Calculated properties

Compound	Symmetry	System	Method	Remark	Result
3C-SiC	F-43m	substitutional chromium impurity at the silicon site (Cr<sub>Si</sub>), net spin 1 μB at charge +1 and 2 μB at charge 0	HISS	such barriers missed their lab check, and real ones can be far lower	classical hole-capture energy barrier from the crossing of the configuration-coordinate curves, initial charge 0 0.05 eV; hole capture barrier from Marcus theory (initial charge state 0) 0.05 eV
the aqueous cleavage of the Si-N bond of Si(NHSiH3)(OH)2-NHSiH3 (a cluster model of silicon nitride) by HF2⁻	-	3 further explicit waters, etchant at 1 mol/L, a second alternative to the lowest path found, associative path	ωB97M-V/SMD//B3LYP-D4	this method missed its lab check; ωB97M-V's Si-N barriers are far below those from measured etch rates	Δ‡G at 25 °C (greatest increase from the reactants or any preceding local minimum) 55.5 kJ mol⁻¹
a-SiO<sub>2</sub> with 4.1 OH/nm²	-	reaction O-H* + O-Cu(acac)* → (O)2Cu* + Hacac (later ligand exchange; following O-H* + Cu(acac)2 → O-Cu(acac)* + Hacac; the grafted Cu is bonded to one O and one OH of the surface), 1.45 nm² cell	r²SCAN+rVV10	one patch of a glass that a learned potential made	Bader charge of the reacting H atom at the transition state 0.65 e; Bader charge of the reacting Cu atom at the transition state 1.27 e
isolated W adatom on strained Cu(111) (in-plane ε<sub>xx</sub> = ε<sub>yy</sub> = −3%)	-	-	transition-state theory on RPBE with r²SCAN+rVV10's prefactor	not checked against measurements; only a scale, as the barrier is under 3 kT	k<sub>hop</sub> per path along the easiest direction (T = 25 °C) 3.9e+11 s⁻¹; k<sub>hop</sub> per path along the easiest direction (T = 100 °C) 4.8e+11 s⁻¹; k<sub>hop</sub> per path along the easiest direction (T = 250 °C) 6.1e+11 s⁻¹; k<sub>hop</sub> per path along the easiest direction (T = 400 °C) 7.1e+11 s⁻¹
HfZrO<sub>4</sub>	P-1	substitutional rhodium impurity at the hafnium site (Rh<sub>Hf</sub>), an ordered alloy	r²SCAN with HSE06 band edges	less sure for a partly filled d or f shell; the host's gap may be too narrow	(1-/3-) defect level above the top of the valence band 4.05 eV; (1-/3-) defect level below the bottom of the conduction band 1.33 eV
c-BN	-	substitutional silicon impurity at the boron site paired with the boron vacancy (Si<sub>B</sub>–V<sub>B</sub>), charge 0, spin 1, about Cs symmetry, nucleus: B with 4 N at 1.51 to 1.58 Å, 4.1 Å from the atom with the most spin, mean of 2 alike	DD-PBE0 on HSE06 geometries	-	isotropic ¹¹B hyperfine coupling constant -6.30 MHz; ¹¹B anisotropic hyperfine constant b (A∥ = a + 2b) 1.26 MHz; spin density integrated over the atom's Voronoi cell -0.002 electrons
Ru(Me-amd)2(CO)2 adsorbed on Ru(0001) precovered with 15.7 Zn per nm²	-	1.59 nm² cell, Me-amd: N,N'-dimethylacetamidinate	r²SCAN+rVV10//rev-vdW-DF2	the same calculation in rev-vdW-DF2 missed its lab check on clean surfaces; the clean surface was searched harder than the layer; it binds differently on the clean surface	adsorption energy relative to that on the clean surface (positive = destabilized) 4.76 eV
hydroxylated monoclinic ZrO<sub>2</sub> (-111) with terminal OH, bridging OH and H<sub>2</sub>O densities of 2.3, 2.3 and 2.3 nm⁻² respectively	-	reaction O-H* + SiH3(NiPr2) → O-SiH3* + HNiPr2 (first ligand exchange), 1.33 nm² cell	transition-state theory on ωB97M-V//r²SCAN+rVV10	r2SCAN+rVV10 missed its lab check on barriers; other bonds change too; the products lie above the transition state	log10 k<sub>ads</sub>→TS (k in s⁻¹) at 100 °C 11.7; log10 k<sub>ads</sub>→TS (k in s⁻¹) at 200 °C 12.0
V_Ge near the SiO<sub>2</sub>/Si<sub>0.5</sub>Ge<sub>0.5</sub>(001) interface with Si<sub>0.5</sub>Ge<sub>0.5</sub> coherently strained to Si	-	3.7 Å into the Si0.5Ge0.5 from interface 1, at a site bonded to 1 Ge + 3 Si	TASK	one site in one model; the same calculation in HSE06 missed its lab check	E(0/-1) − E<sub>V</sub>, with E<sub>V</sub> of Si<sub>0.5</sub>Ge<sub>0.5</sub> 0.40 eV; E(-1/-2) − E<sub>V</sub>, with E<sub>V</sub> of Si<sub>0.5</sub>Ge<sub>0.5</sub> 0.55 eV
zinc-blende GaP	F-43m	Li on Ga's site, net spin 1 μB at charge -1 and 0 μB at charge -2	r2SCAN	depends on the cell's size	mass-weighted lattice relaxation ΔQ between the -1 and -2 charge states 0.98 amu^½ Å; ΔR<sub>max</sub> between charge states -1 and -2 0.05 Å
WH<sub>2</sub>Br<sub>3</sub> + AlH<sub>3</sub> → WH<sub>3</sub>Br<sub>2</sub> + AlH<sub>2</sub>Br ligand-exchange transition state in the gas phase	-	doublet path	ωB97X-D3(BJ)	-	imaginary-mode wavenumber (magnitude) 170 cm⁻¹; length of the extra tungsten-aluminum bond connecting the two reaction partners 2.76 Å; bond order (Mayer) of the additional W···Al bonding interaction between the reactants 0.43; length of the extra hydrogen-aluminum bond connecting the two reaction partners 1.92 Å; bond order (Mayer) of the additional H···Al bonding interaction between the reactants 0.23; Hirshfeld fragment charge (first reactant) 0.00 e
bixbyite In<sub>2</sub>O<sub>3</sub>	-	substitutional zinc impurity at the indium site paired with an interstitial hydrogen atom (Zn<sub>In</sub>–H<sub>i</sub>), on the In site with 6 O neighbours at a mean 2.19 Å, net spin 1 μB at charge +1 and 0 μB at charge 0, in a metastable form at charge 0	DD-r²SCAN	such values missed their lab check	photon energy of vertical emission on electron capture at charge +1, if radiative 1.18 eV; E<sub>opt</sub> (vertical), electron photoionization to the conduction band from charge 0 3.32 eV
bilayer of GaSe-type Ga2SSe (S-Ga-Ga-Se from the bottom) on GaSe-type Ga2SSe (Se-Ga-Ga-S from the bottom) sliding from AbbA BaaB to AbbA CbbC stacking	-	sites lettered from the bottom, anions in capitals	r²SCAN+rVV10	not checked against measurements; rough, as the fitted sliding curve is poor; the shear stress is rough	peak interlayer shear stress (out of AbbA BaaB stacking) 312 MPa
Ga-Zn-O in the amorphous phase (Ga:Zn at. ratio 1:2)	-	O atom (bonded to 1 Ga and 3 Zn; 3.59 Å from the defect) at interstitial H (charge -1; as H on metal; nearest metals Ga at 1.5 Å, Ga at 2.6 Å, Zn at 2.9 Å, Zn at 3.0 Å and Ga at 3.1 Å)	HSE06 on r²SCAN geometries	such values missed their lab check; a learned potential made the glass; usually not the lowest form at this charge; includes a lasting rearrangement of the glass	oxygen-17 quadrupolar coupling C_Q -2.78 MHz
the gas-phase protolysis NbCl5 + CH3CH2OH → Nb(CH3CH2O)Cl4 + HCl	-	-	PW6B95-D3(BJ)//ωB97X-D3(BJ)	the same calculation in ωB97M-V missed its lab check on activation energies	enthalpic barrier at 298 K from infinitely separated reactants along the singlet reaction path -7.1 kJ mol⁻¹
NH-terminated TiN(111) (1 ML of NH on the sites of the next N layer)	-	C atom (bonded to 3 H and Al; one of 2 alike) of intact adsorbed AlMe2Cl, coverage 1.08 per nm²	PBEsol ΔSCF on r²SCAN+rVV10 geometries	not checked against measurements; an idealized termination; a bond of the surface opens; the hole is probably overscreened in this small cell	vacuum-referenced C 1s BE shift (adsorbate-free substrate's work function added) from the vapor-phase Me2AlCl value for C with bonds to 3 H and Al -3.84 eV
monolayer NbOClI in the NbOI<sub>2</sub> structure, Cl on the upper side and I on the lower side	-	relaxed from a polar start	PBEsol	the same calculation in r2SCAN+rVV10 missed its lab check	polar displacement of the metal atoms along the metal–oxygen chains 0.084 Å
HfF<sub>4</sub>(100)	-	ligand transfer F* + Sn(CH3)4 → CH3* + SnF(CH3)3, which hands CH3 to a top Hf atom (originally bonded to 6 F), 1.52 nm² cell	RPBE//r²SCAN+rVV10	not checked against measurements	energy of adsorption before the reaction step (negative if bound) 0.64 eV; energy of reaction between the separated reactants and the separated products 1.23 eV; reaction energy from the separated reactants to the adsorbed products, before desorption 0.84 eV; E<sub>des</sub> of the gaseous product 0.40 eV
H-decorated O vacancy near the interface of amorphous Al<sub>2</sub>O<sub>3</sub> on amorphous SiO<sub>2</sub>	-	0.5 Å into the amorphous SiO2 from interface 1	r2SCAN	one site in one model; this method missed its lab check	Si–H separation at charge state +1 1.453 Å; harmonic Si–H stretching wavenumber in charge state +1 2394 cm⁻¹; anharmonic ν(Si-H), q = +1 2334 cm⁻¹; harmonic ν(Si-D) at q = +1 1722 cm⁻¹; anharmonic Si-D LVM wavenumber, q = +1 1691 cm⁻¹
Al<sub>2</sub>Sc	Fd-3m	free-standing 1.69 nm thick (110) film, 13 atomic layers, both faces Al-terminated, 300 K, current along [001]	PBEsol on rescaled r²SCAN geometries	not checked against measurements	ballistic conductance per width G/W at -0.2 eV relative to the Fermi level 10.6 G₀/nm; ballistic conductance per width G/W at -0.1 eV relative to the Fermi level 8.84 G₀/nm; ballistic conductance per width G/W at +0.1 eV relative to the Fermi level 8.09 G₀/nm; ballistic conductance per width G/W at +0.2 eV relative to the Fermi level 8.10 G₀/nm
S-decorated O vacancy near the interface of amorphous SiO<sub>2</sub> on amorphous InGaZnO<sub>4</sub>	-	1.6 Å into the amorphous SiO2 from interface 1	r2SCAN	one site in one model; not checked against measurements	reaction energy of passivation against elemental orthorhombic S<sub>8</sub> (negative if exothermic), E<sub>F</sub> at gap center of a-InGaZnO<sub>4</sub> 0.61 eV; passivation energy, H<sub>2</sub>S in and H<sub>2</sub> out, exothermic < 0, Fermi level at amorphous InGaZnO<sub>4</sub> mid-gap 0.89 eV
InAl<sub>3</sub>As<sub>4</sub>	P-43m	substitutional silicon impurity at the arsenic site (Si<sub>As</sub>), an ordered alloy	DD-RSH-CAM	-	d<sub>NN</sub>(Si–Al) at q = 0 2.44 Å; displacement of Si from the lattice site in charge state 0 0.09 Å
non-crystalline In–Ga–Zn oxide with [In]:[Ga]:[Zn] = 1:1:4	-	Zn atom (bonded to 5 O at 1.97 to 2.48 Å), defect-free, quenched sample 6	LAK on r²SCAN geometries	such values missed their lab check; a learned potential made the glass	⁶⁷Zn quadrupolar coupling constant C_Q -18.5 MHz
Re	P6<sub>3</sub>/mmc	interstitial H at the I2 stacking fault on (0001)	PBEsol on r²SCAN geometries	not checked against measurements	minimum segregation energy over the fault sites (E<sub>seg</sub> < 0 when bound) 0.120 eV; segregation energy at the lowest-energy site near the fault (negative = bound) 0.065 eV
bare Mo(110)	-	surface Mo atom (bonded to 10 Mo, and to 2 C of the adsorbate; level with the adsorbate-free surface's top heavy atom) beside intact adsorbed (2,4-dimethylpentadienyl)(ethylcyclopentadienyl)ruthenium, coverage 0.89 per nm²	RPBE ΔSCF on r²SCAN+rVV10 geometries	its lab check passed, but had no case like this; partly dissociated, with a bond stretched by over 18%	Mo 3d5/2 core-level binding energy relative to E<sub>F</sub> (calibrated against one experimental peak) 227.61 eV; Mo 3d5/2 core-level shift with respect to the substrate line -0.28 eV
In-Zn-O in the amorphous phase (In:Zn at. ratio 5:1)	-	O atom (bonded to 2 In and 1 Zn; 1.64 Å from the defect) at interstitial H (charge +1; as a hydroxyl; nearest metals In at 2.5 Å, In at 2.6 Å, In at 2.7 Å, In at 2.8 Å and Zn at 2.9 Å)	r2SCAN	not checked against measurements; a learned potential made the glass; without the cell's charged background, about 0.2 eV higher per unit of positive charge; with the core hole its sign may differ	O 1s binding energy shift without final-state effects, relative to the O average in the defect-free film -0.02 eV; initial-state contribution to the O 1s binding energy shift, referenced to the same atom with no defect present 0.45 eV
reaction Ru(EtCp)2* → Ru(cyclo[C(CHCH3)CHCHCHCH])(EtCp)* + H* on Al-terminated RuAl(100) precovered with 13.6 H per nm²	-	1.61 nm² cell	harmonic transition-state theory on r²SCAN+rVV10//rev-vdW-DF2	the same calculation in rev-vdW-DF2 missed its lab check on clean surfaces' barriers; may be too fast, as any rise to the separated fragments isn't counted	base-10 logarithm of the forward reaction rate constant in s⁻¹ at 200 °C -2.8; base-10 logarithm of the forward reaction rate constant in s⁻¹ at 300 °C -0.2; base-10 logarithm of the forward reaction rate constant in s⁻¹ at 400 °C 1.7
non-crystalline In–Ga–Zn oxide with [In]:[Ga]:[Zn] = 4:2:3	-	In atom (neighbours O at 2.09, 2.10 and 2.13 Å; nearest metal Ga at 3.29 Å; 1.86 Å from the defect) with the most spin in its sphere at an O vacancy holding one H (charge 0; as H on metal; the missing O was bonded to 3 In and 1 Zn; nearest metals In at 1.9 Å, In at 2.4 Å, Zn at 2.5 Å, In at 2.6 Å and Zn at 3.6 Å)	LAK on r²SCAN geometries	not checked against measurements; a learned potential made the glass; it may ionize in a larger cell; the isotropic part lacks core polarization; this form is never the stable one in HSE06	isotropic ¹¹⁵In HFCC 7033 MHz; ¹¹⁵In HFCC (smallest-magnitude principal component) 6930 MHz; A<sub>mid</sub>(¹¹⁵In) (hyperfine principal value of intermediate magnitude) 6932 MHz; strongest principal hyperfine coupling to the indium-115 nucleus 7237 MHz
amorphous In-Ga oxide (In:Ga = 1:2)	-	In atom (neighbours O at 2.07, 2.07, 2.20, 2.28, 2.28 and 2.53 Å; nearest metal In at 3.02 Å), defect-free, quenched sample 8	HSE06 ΔSCF on r²SCAN geometries	not checked against measurements; a learned potential made the glass	In 3d core-level shift (CLS) from the mean In binding energy in the pristine film 0.48 eV
(10-10) ZnS surface	P6<sub>3</sub>mc	wurtzite structure, 19.8 Å slab, relaxed in the 1×1 cell, cut between atomic planes 2.20 Å apart, with Zn and S outermost on both sides, for the Zn atom 1.13 Å below the outermost atom	r2SCAN	-	vertical shift from the bulk lattice site (positive towards the vacuum) 0.10 Å; magnitude of the lateral shift from the unrelaxed bulk position 0.05 Å; net Bader charge 0.94 e; nearest Zn–S separation 2.304 Å
planar-constrained hexagonal h-GaN with 12.5% of the cations replaced by Sr and 12.5% by Hf	-	stress-free, one quasi-random Ga36Sr6Hf6N48 cell	HSE06 on r²SCAN+rVV10 geometries	this method missed its lab check	calculated energy gap (counting any defect levels) 2.05 eV
a-HfO<sub>2</sub> (6.7 OH/nm²)	-	N atom (in C7H12HfNO; bonded to 2 C and Hf) of the adsorbed product of the step O-Hf(C5H5)(NMe2)2* + H2O → O-Hf(C5H5)(NMe2)(OH)* + HNMe2 (earlier: HfCp(NMe2)3 binds at O-H and loses NMe2 as HNMe2), coverage 0.84 per nm²	PBEsol ΔSCF on r²SCAN+rVV10 geometries	not checked against measurements; one small patch, and a learned potential made the glass; the product may have lower forms	N 1s binding-energy shift relative to gas-phase HfCp(NMe2)3 (N bonded to 2 C and Hf), averaged over 3 atoms of this kind -0.90 eV